DFT results

gas-phase reaction AsHF⁻ → AsH⁻ + F | ωB97M-V//ωB97X-D3(BJ) (remark: not checked against measurements) | dissociation energy (T = 0 K): 4.40 eV
the gas-phase dissociation PFBr2⁻ → PBr2⁻ + F | ωB97M-V//ωB97X-D3(BJ) (remark: not checked against measurements) | dissociation energy (T = 0 K): 4.53 eV
gas-phase F-loss channel [BiF<sub>3</sub>]⁺ → [BiF<sub>2</sub>]⁺ + F | ωB97M-V//ωB97X-D3(BJ) (remark: not checked against measurements) | dissociation energy (T = 0 K): 0.63 eV
gas-phase dissociation Si(allyl)H3⁺ → SiH3 + allyl⁺ | ωB97M-V//ωB97X-D3(BJ) (remark: not checked against measurements) | dissociation energy (T = 0 K): 2.33 eV
the gas-phase dissociation BH3(thf)⁻ (in loosely held pieces) → BH2(thf) + H⁻, thf: tetrahydrofuran | ωB97M-V//ωB97X-D3(BJ) (remark: not checked against measurements; the ion is at best metastable; a dipole-bound anion wouldn't show in this basis) | dissociation energy (T = 0 K): 3.07 eV
the gas-phase dissociation BCl(OEt)⁻ (in loosely held pieces) → B(OEt) + Cl⁻ | ωB97M-V//ωB97X-D3(BJ) (remark: not checked against measurements) | dissociation energy (T = 0 K): 0.73 eV
gas-phase dissociation Ga(MeCp)Me⁻ (rearranged) → GaMe + MeCp⁻ | ωB97M-V//ωB97X-D3(BJ) (remark: not checked against measurements) | dissociation energy (T = 0 K): 1.14 eV
gas-phase dissociation ZrEtCl3⁻ → ZrEtCl2 + Cl⁻ | ωB97M-V//ωB97X-D3(BJ) (remark: not checked against measurements) | dissociation energy (T = 0 K): 2.73 eV